DFT results

At the r2SCAN level, MgSnN2 (Pna21) shows a mean on site force constant (Mg) of 169 N/m, a mean on site force constant (Sn) of 367 N/m and a mean on site force constant (N) of 246 N/m.
According to r2SCAN, La$_{3}$MnFeS$_{7}$ (P6$_{3}$) has a mean on site force constant (La) of 106 N/m, a mean on site force constant (Mn) of 75 N/m, a mean on site force constant (Fe) of 195 N/m and a mean on site force constant (S) of 102 N/m.
At the r2SCAN level, Cu11V6O26 (P-1) shows a mean on site force constant (Cu) of 190 N/m, a mean on site force constant (V) of 705 N/m and a mean on site force constant (O) of 230 N/m.
At the r2SCAN+rVV10 level, CuTa$_{2}$F$_{12}$ (P$\bar{1}$) shows a mean on site force constant (Cu) of 228 N/m, a mean on site force constant (Ta) of 743 N/m and a mean on site force constant (F) of 169 N/m.
At the r2SCAN level, Zr$_{3}$CN$_{2}$ (Immm) shows a mean on site force constant (Zr) of 230 N/m, a mean on site force constant (C) of 223 N/m and a mean on site force constant (N) of 175 N/m.
According to r2SCAN, W2N (P63/mmc) has a mean on site force constant (W) of 321 N/m and a mean on site force constant (N) of 232 N/m.
According to r2SCAN, Na$_{5}$OsO$_{6}$ (C2/m) has a mean on site force constant (Na) of 72 N/m, a mean on site force constant (Os) of 746 N/m and a mean on site force constant (O) of 189 N/m.
According to r2SCAN+rVV10, TlScSe$_{2}$ (R$\bar{3}$m) has a mean on site force constant (Tl) of 27 N/m, a mean on site force constant (Sc) of 106 N/m and a mean on site force constant (Se) of 88 N/m.
At the r2SCAN level, TeO$_{3}$ (P6$_{3}$22) shows a mean on site force constant (Te) of 646 N/m and a mean on site force constant (O) of 244 N/m.
According to r2SCAN, ZrVSi (P4/nmm) has a mean on site force constant (Zr) of 196 N/m, a mean on site force constant (V) of 195 N/m and a mean on site force constant (Si) of 194 N/m.
At the r2SCAN level, LiCo5S8 (F-43m) shows a mean on site force constant (Li) of 71 N/m, a mean on site force constant (Co) of 203 N/m and a mean on site force constant (S) of 166 N/m.
According to r2SCAN, Gd3CuGeS7 (P63) has a mean on site force constant (Gd) of 112 N/m, a mean on site force constant (Cu) of 109 N/m, a mean on site force constant (Ge) of 272 N/m and a mean on site force constant (S) of 131 N/m.
At the r2SCAN level, Zr5Sn3Se (P63/mcm) shows a mean on site force constant (Zr) of 143 N/m, a mean on site force constant (Sn) of 142 N/m and a mean on site force constant (Se) of 157 N/m.
At the r2SCAN level, η-carbide W$_{4}$Ni$_{2}$C shows a mean on site force constant (W) of 266 N/m, a mean on site force constant (Ni) of 187 N/m and a mean on site force constant (C) of 304 N/m.
At the r2SCAN+U level, InCrO$_{3}$ (R$\bar{3}$) shows a mean on site force constant (In) of 271 N/m, a mean on site force constant (Cr) of 352 N/m and a mean on site force constant (O) of 216 N/m.
According to r2SCAN+rVV10, Ba$_{3}$NbP$_{3}$O (Pnma) has a mean on site force constant (Ba) of 75 N/m, a mean on site force constant (Nb) of 400 N/m, a mean on site force constant (P) of 112 N/m and a mean on site force constant (O) of 179 N/m.
At the r2SCAN level, L12 HfAl$_{3}$ (Pm$\bar{3}$m) shows a mean on site force constant (Hf) of 186 N/m and a mean on site force constant (Al) of 115 N/m.
According to r2SCAN, Zr$_{4}$Al$_{3}$ (P6/mmm) has a mean on site force constant (Zr) of 138 N/m and a mean on site force constant (Al) of 116 N/m.
At the r2SCAN+rVV10 level, SrIrCl$_{6}$ (C2/c) shows a mean on site force constant (Sr) of 49 N/m, a mean on site force constant (Ir) of 385 N/m and a mean on site force constant (Cl) of 98 N/m.
According to r2SCAN, CaLu$_{2}$O$_{4}$ (Cmcm) has a mean on site force constant (Ca) of 124 N/m, a mean on site force constant (Lu) of 259 N/m and a mean on site force constant (O) of 161 N/m.
According to r2SCAN+rVV10, SrMn$_{2}$Sb$_{2}$ (P$\bar{3}$m1) has a mean on site force constant (Sr) of 65 N/m, a mean on site force constant (Mn) of 81 N/m and a mean on site force constant (Sb) of 110 N/m.
At the r2SCAN+rVV10 level, Na4CdP2 (R-3m) shows a mean on site force constant (Na) of 34 N/m, a mean on site force constant (Cd) of 114 N/m and a mean on site force constant (P) of 100 N/m.
At the r2SCAN+rVV10 level, BaSnOTe (Pnma) shows a mean on site force constant (Ba) of 83 N/m, a mean on site force constant (Sn) of 132 N/m, a mean on site force constant (O) of 132 N/m and a mean on site force constant (Te) of 56 N/m.
At the r2SCAN level, TaB (Cmcm) shows a mean on site force constant (Ta) of 361 N/m and a mean on site force constant (B) of 216 N/m.